DFT results

compound; space group; system; functional; remark; result
gas-phase negative ion formation via e⁻ + CrH2 → CrH⁻ + H; -; -; PBE0-D3(BJ)//ωB97X-D3(BJ); "not checked against measurements; a ground state's spin is unsure"; thermochemical onset at 0 K 1.59 eV
Zr3NiO; Cmcm, No. 63; relaxed using the r2SCAN functional, a the shortest axis and b the longest; HSE06; -; "Sharvin conductance per unit area through the (001) plane 0.375 ×10¹⁵ S/m²; Sharvin conductance per unit area through the (100) plane 0.463 ×10¹⁵ S/m²; Sharvin conductance per unit area through the (010) plane 0.328 ×10¹⁵ S/m²; Sharvin conductance per unit area through the (110) plane 0.450 ×10¹⁵ S/m²; Sharvin conductance per unit area through the (101) plane 0.477 ×10¹⁵ S/m²; Sharvin conductance per unit area through the (011) plane 0.393 ×10¹⁵ S/m²"
H/Si(110) surface, H-covered everywhere but the reaction site; -; "reaction GeCl2(g) → GeCl2* (addition to dangling bonds; the Ge atom bridges the two sites) at two bonded surface atoms (bare Si and bare Si), in-plane supercell area 1.25 nm²"; transition-state theory on rev-vdW-DF2//r2SCAN+rVV10; "r2SCAN+rVV10 missed its lab check on barriers; a barrierless path may exist; a lower path may exist"; "log10 of the reaction rate per free site in s⁻¹ from the gas at 1 Torr and 800 °C 4.4; log10 of the reaction rate per free site in s⁻¹ from the gas at 1 Torr and 1000 °C 4.0; log10 k (s⁻¹) for barrier crossing from the adsorbed state, 400 °C 11.4; log10 k (s⁻¹) for barrier crossing from the adsorbed state, 600 °C 11.6; log10 k (s⁻¹) for barrier crossing from the adsorbed state, 800 °C 11.8; log10 k (s⁻¹) for barrier crossing from the adsorbed state, 1000 °C 11.9"
gas-phase dissociative ionization e⁻ + GaMe2I → GaMeI⁺ + CH3 + 2 e⁻; -; -; ωB97M-V//ωB97X-D3(BJ); not checked against measurements; thermochemical onset at 0 K 9.84 eV